When HgMg2Te5Zn2 [R3m] (pressurized to 0.5 GPa) is calculated with r2SCAN, the lowest optical phonon at the zone centre (negative if imaginary) is 17.42 cm⁻¹.
When Al3AsInP3 [P3m1] is calculated with PBEsol, the lowest optical phonon at the zone centre (negative if imaginary) is 53.66 cm⁻¹.
When F3INV [P-1] is calculated with HSE06+D3(BJ), the lowest optical phonon at the zone centre (negative if imaginary) is 48.86 cm⁻¹.
When AsIn6NP4 [R3] (biaxial ε∥ = +1%, (0001) plane) is calculated with SevenNet-l3i5+D3(BJ) (machine-learned potential), the lowest optical phonon at the zone centre (negative if imaginary) is 59.38 cm⁻¹.
We ran PBEsol on AlMoN2Ti2 [Imm2] (pressurized to 4 GPa) and found that its lowest optical phonon at the zone centre (negative if imaginary) is 151.5 cm⁻¹.
When rock-salt SrO [Fm-3m] (+0.75% uniaxial strain along [001]) is calculated with PBEsol, the lowest optical phonon at the zone centre (negative if imaginary) is 186.1 cm⁻¹.
We ran PET-OMAD-S (machine-learned potential) on Nb2VRh [P4/mmm] (+4.5% biaxial strain in the (001) plane, other dimensions held) and found that its lowest optical phonon at the zone centre (negative if imaginary) is 96.92 cm⁻¹.
When In3Ru [P42/mnm] (biaxial ε∥ = +1%, (110) plane) is calculated with r2SCAN, the lowest optical phonon at the zone centre (negative if imaginary) is 47.02 cm⁻¹.
We ran SevenNet-l3i5+D3(BJ) (machine-learned potential) on AsGeNa [R3m] and found that its lowest optical phonon at the zone centre (negative if imaginary) is 97.95 cm⁻¹.
We ran PBEsol on Zn2STe [P3m1] (+2% uniaxial strain along [11-20]) and found that its lowest optical phonon at the zone centre (negative if imaginary) is 34.09 cm⁻¹.
We ran MACE-MPA-0 (machine-learned potential) on Pd2Si2TaTi [Amm2] (fixed TiTaNi2Si2 cell) (remark: doubtful: it relaxed to a cell whose proportions differ from the given one's by over 8%) and found that its lowest optical phonon at the zone centre (negative if imaginary) is 102.9 cm⁻¹.
When PtTe4Ti [P-3m1] is calculated with rVV10, the lowest optical phonon at the zone centre (negative if imaginary) is 28.14 cm⁻¹.